Compound	Space group	Case	Functional	Remark	Result
cubic CsPbBr<sub>3</sub>	Pm-3m, no. 221	under uniaxial strain of -0.5% in the [110] direction	GGA-PBEsol	-	m<sub>e</sub>* 0.19 m0
ZrPt3	I4/mmm	-	DFT-LDA	-	D(E) averaged from about 0.2 eV below to about 0.2 eV above E<sub>F</sub> 0.427 states/eV per atom; mean magnitude of the group velocity on the Fermi surface 4.278 10⁵ m/s
Cs<sub>2</sub>InBr<sub>5</sub>	P4/mmm, no. 123	-	DFT-LDA	-	bulk modulus B<sub>0</sub> 16 GPa
CuSO<sub>4</sub>	I-4, no. 82	-	HSE	doubtful: the cells may be in different spin or electronic states, so their differences needn't come from the stated change	net magnetization 0.17 μ_B/atom
CoNi<sub>2</sub>Ge	P4/mmm, no. 123	-	GGA-PBEsol	without LO-TO splitting	highest optical phonon frequency at Γ 302 cm-1
CoSc<sub>2</sub>O	R-3m, no. 166	under uniaxial strain of -1% in the [0001] direction	HSE	-	theoretical VBM–CBM gap 0.00 eV
GaAl<sub>2</sub>Sb<sub>3</sub>	P3m1, no. 156	-	GGA-PBEsol	-	E<sub>form</sub> -0.12 eV per atom
UCo<sub>4</sub>Sn	F-43m, no. 216	-	optB88-vdW	-	E<sub>form</sub> -0.14 eV per atom
Cd4SnSe5	I-4	-	mBJ	-	m<sub>e</sub>* 2.83 m0
Zr<sub>4</sub>Ir<sub>4</sub>Si<sub>3</sub>Ge	Pm, no. 6	under uniaxial strain of -1.5% in the [100] direction	r2SCAN+SOC	-	D(E) averaged from about 0.4 eV below to about 0.4 eV above E<sub>F</sub> 0.510 states/eV per atom
Sr4Pd2Au	R-3m	R-3m order with 100% unlike pairs	DFT-LDA	-	D(E) averaged from about 0.4 eV below to about 0.4 eV above E<sub>F</sub> 0.576 states/eV per atom
Cd2SeTe	P3m1	-	GGA-PBEsol	-	bulk modulus B<sub>0</sub> 45 GPa
LiSb<sub>3</sub>O<sub>4</sub>Br<sub>2</sub>	Amm2, no. 38	+2% equibiaxial strain in (100)	r²SCAN	-	m<sub>e</sub>* 0.55 m0
Re<sub>2</sub>MoTe<sub>6</sub>	C2/m, no. 12	at p = 4 GPa	optB88-vdW	-	D(E) averaged from about 0.2 eV below to about 0.2 eV above E<sub>F</sub> 0.526 states/eV per atom
Mn<sub>2</sub>N	Pnnm, no. 58	(001)-plane biaxial strain: +2%, cell clamped out of plane	r²SCAN	-	theoretical VBM–CBM gap 0.00 eV
Hg2SeTe	I-42m	-	SCAN+rVV10	doubtful: it includes the strain energy of another functional's geometry	E<sub>form</sub> -0.15 eV per atom